{"formula": "ScIn2AlN4", "sg": "R-3m", "xc": "PET-OMat-S (machine-learned potential)", "compression modulus [GPa]": 178}